{"compound": "amorphous InGaZnO4", "system": "O atom (bonded to 1 Ga and 2 Zn; 3.22 Å from the defect) at an O vacancy holding two H (charge 0; as two H on metals; the missing O was bonded to 2 In, 1 Ga and 1 Zn; nearest metals Ga at 2.1 Å, In at 2.2 Å, Zn at 2.3 Å, In at 2.5 Å and Zn at 3.2 Å)", "method": "LAK on r2SCAN geometries", "remark": "such values missed their lab check; a learned potential made the glass", "¹⁷O quadrupolar coupling constant C_Q [MHz]": 4.59}